First-principles data

## O3-NaTiO2 (R-3m)
r²SCAN results
heat of formation: -2.73 eV/atom

## Zr₂CoRh (Cmmm)
WC results
remark: doubtful: it includes the strain energy of another functional's geometry
heat of formation: -0.52 eV/atom

## Al₃PO₇ (R3m)
HSE06 results
heat of formation: -2.98 eV/atom

## CuNi₅Zn₂ (I4/mmm)
PBEsol results
heat of formation: -0.12 eV/atom

## C9H6FNO3Te (P-1)
r2SCAN+D3(BJ)-ATM results
heat of formation: -0.18 eV/atom

## AgSn₂Se₃ (C2/c)
PBEsol results
heat of formation: -0.33 eV/atom

## Pb₆SnSTe₆ (R3m)
PBEsol results
heat of formation: -0.38 eV/atom

## Sr₄IrAg₃ (R3̄m)
PET-OMat-S (machine-learned potential) results
heat of formation: -0.23 eV/atom